Simulation summary

According to HSE06 on r²SCAN geometries, an O atom (bonded to 1 In, 1 Ga and 1 Zn; to 2 In, 1 Ga and 1 Zn without the defect; 2.78 Å from the defect) at interstitial H (charge -1; as a hydroxyl; nearest metals Zn at 2.4 Å, In at 2.5 Å, Zn at 2.5 Å, Zn at 2.9 Å and Ga at 3.1 Å) in amorphous InGaZnO4 of low density (4.75 g/cm³) (remark: such values missed their lab check; a learned potential made the glass; metals trap two of the electrons, and in HSE06 such forms are almost never as stable as charge +1) has a ¹⁷O quadrupole coupling C_Q (eQV_zz/h) of -5.49 MHz.